We ran transition-state theory on rev-vdW-DF2//r2SCAN+rVV10 on bis(cyclopentadienyl)cobalt adsorbed on amorphous HfO₂ surface bearing 6.7 OH groups per nm² (cell footprint 1.19 nm², gas pressure set to 10 Pa) (remark: not checked against measurements; one patch of a glass that a learned potential made) and found that its log10 of the fractional coverage of physisorbed or chemisorbed intact molecules in equilibrium with the gas at 250 °C, not counting reactions is -5.2.
When HfCl4 adsorbed on a full inhibitor layer of aniline (bound by aniline → C6H6N* + ½ H2; 2.7 per nm²) on clean W(110) surface (cell footprint 1.48 nm², gas pressure set to 10 Pa) is calculated with transition-state theory on optB88-vdW//r2SCAN+rVV10 (remark: not checked against measurements; with estimated vibrations), the log10 of the fractional coverage of physisorbed or chemisorbed intact molecules in equilibrium with the gas at 250 °C, not counting reactions is -7.6.
We ran transition-state theory on HSE06-D3(BJ)//r2SCAN+rVV10 on bis(cyclopentadienyl)ruthenium adsorbed on dehydrated a-SiO₂ (1.4 free OH nm⁻², strained and exposed Si) (cell footprint 1.45 nm², gas pressure set to 10 Pa) (remark: not checked against measurements; one patch of a glass that a learned potential made; the slab has a lower form) and found that its log10 of the fractional coverage of physisorbed or chemisorbed intact molecules in equilibrium with the gas at 250 °C, not counting reactions is -4.7.
We ran transition-state theory on optB88-vdW//r2SCAN+rVV10 on (cyclopentadienyl)tris(dimethylamido)zirconium adsorbed on clean TiN(100) surface (cell footprint 1.16 nm², gas pressure set to 10 Pa) (remark: not checked against measurements; crowded by its periodic images) and found that its log10 of the fractional coverage of physisorbed or chemisorbed intact molecules in equilibrium with the gas at 250 °C, not counting reactions is 0.0.